First-principles data

Task: estimate the r2SCAN+rVV10 result for a shorted capacitor of wurtzite Ga0.67Sc0.33N (0001) between C-ended TaC(111) electrodes (8 cation planes thick, ordered alloy with zigzag chains of the rarer cation, rock-salt TaC strained to fit the film, abrupt single-domain model, at the interface that the polarization points away from) (remark: not checked against measurements).
Answer: film–electrode spacing, measured from the outermost cations to the first electrode plane 1.88 Å, corrugation of the electrode plane nearest the film 0.04 Å, Q$_{Bader}$/A of the electrode's nearer half 2.02 e/nm², average Bader charge of the film's outermost N atoms -1.47 e and maximum protrusion of film nitrogen beyond the film's outermost cations 0.49 Å